Calculated properties

Formula  Symmetry  Case  Method  Remark  Result
ordered RuGe0.125Si0.875  P4/mmm  neutral Si vacancy (site 1 of 5), 32 atoms/cell  GGA-PBEsol  -  density of states within about 0.4 eV of the Fermi energy 0.310 states/eV per atom
titanium niobium silicide TiNbSi  P31m  Mg incorporated on the Ti sublattice, 1 of 9 replaced  vdW-DF3-opt1  -  density of states within about 0.4 eV of the Fermi energy 0.587 states/eV per atom
CHf2N7Nb2Zr4  Cm  two solute atoms far from each other  r²SCAN+D3(BJ)-ATM  -  density of states within about 0.4 eV of the Fermi energy 0.343 states/eV per atom; energy of the pair relative to the two isolated defects -0.036 eV
As2GeSc6Te3  P-1  neutral As-on-Te antisite defect (site 2 of 2), 36 atoms/cell  SCAN+rVV10  -  density of states within about 0.4 eV of the Fermi energy 0.347 states/eV per atom
GeP2PbPt10  I4/mmm  -  DFT-LDA  -  density of states within about 0.4 eV of the Fermi energy 0.417 states/eV per atom
chromium palladium telluride CrPd5Te  P4/mmm  neutral Pd-on-Te antisite defect, 28 atoms/cell  TASK  not the ground state  density of states within about 0.4 eV of the Fermi energy 0.860 states/eV per atom; degree of spin polarisation around EF 48.84 %; total spin moment per cell 14.38 Bohr magnetons; largest single-site spin moment (m_max) 3.830 Bohr magnetons
Ca3Cu7Ga2  C2/m  Ge substituting for Ga, 1 in 6  GGA-PBEsol  -  density of states within about 0.4 eV of the Fermi energy 0.468 states/eV per atom
sodium silver lead chloride Na2AgPbCl6  R3  F incorporated on the Cl sublattice (site 2 of 2), 1 of 24 replaced  r²SCAN  doubtful: the cells may differ in a second way, such as a distortion that only some of them made, so their differences needn't come from the stated change  density of states within about 0.4 eV of the Fermi energy 0.254 states/eV per atom